DFT-r2SCAN predicts that CoSi2 [Fm-3m] (fluorite-type structure, in shear on (111) along [-1-12], other stresses relaxed) (remark: past the peak, where the crystal may have given way; past the first instability in r2SCAN) has a separation of the neighboring silicon atoms pulled apart most when sheared to 42.9% strain of 3.771 angstrom.
DFT-r2SCAN gives tungsten disilicide [No. 139] (C11b structure, under a constant hydrostatic pressure of 8 GPa, in shear on (110) along [1-11], other stresses relaxed, stress and strain counted from the hydrostatic state) a separation of the neighboring silicon atoms pulled apart most when sheared to 17.5% strain of 2.834 angstrom, a separation of the neighboring silicon atoms pulled apart most when sheared to 21% strain of 2.886 angstrom, a separation of the neighboring silicon atoms pulled apart most when sheared to 24.5% strain of 2.933 angstrom and a separation of the neighboring silicon atoms pulled apart most when sheared to 28% strain of 2.978 angstrom.
DFT-r2SCAN gives titanium disilicide [No. 70] (C54 structure, axes b < a < c, in biaxial tension in (001), equal strains in the plane, free along its normal) a separation r(Si–Si) of the neighboring atoms pulled apart most when biaxially strained by 10% of 3.045 angstrom, a separation r(Si–Si) of the neighboring atoms pulled apart most when biaxially strained by 12% of 3.125 angstrom, a separation r(Si–Si) of the neighboring atoms pulled apart most when biaxially strained by 14% of 3.215 angstrom, a separation r(Si–Si) of the neighboring atoms pulled apart most when biaxially strained by 16% of 3.304 angstrom, a separation r(Si–Si) of the neighboring atoms pulled apart most when biaxially strained by 18% of 3.388 angstrom and a separation r(Si–Si) of the neighboring atoms pulled apart most when biaxially strained by 20% of 3.472 angstrom.
DFT-r2SCAN gives an ordered alloy with Sb substituting for 1 of 16 Si atoms in silicon [No. 227] (neutral Si15Sb cell of symmetry F-43m, in shear on (111) along [11-2], other stresses relaxed) a separation of the neighboring silicon atoms pulled apart most when sheared to 38.5% strain of 2.465 angstrom, a separation of the neighboring silicon atoms pulled apart most when sheared to 42% strain of 2.478 angstrom, a separation of the neighboring silicon atoms pulled apart most when sheared to 44.2% strain of 2.482 angstrom, a separation of the neighboring silicon atoms pulled apart most when sheared to 45.5% strain of 2.483 angstrom, a separation of the neighboring silicon atoms pulled apart most when sheared to 47.2% strain of 2.484 angstrom and a separation of the neighboring silicon atoms pulled apart most when sheared to 49% strain of 2.485 angstrom.
DFT-r2SCAN gives molybdenum disilicide [No. 139] (C11b structure, under a constant hydrostatic pressure of 4 GPa, in tension along [100], other stresses relaxed, stress and strain counted from the hydrostatic state) (remark: past the first instability in r2SCAN) a separation of the neighboring silicon atoms pulled apart most under tensile loading to 15% strain of 2.731 angstrom, a separation of the neighboring silicon atoms pulled apart most under tensile loading to 16.2% strain of 2.741 angstrom, a separation of the neighboring silicon atoms pulled apart most under tensile loading to 17.5% strain of 2.751 angstrom and a separation of the neighboring silicon atoms pulled apart most under tensile loading to 20% strain of 2.766 angstrom.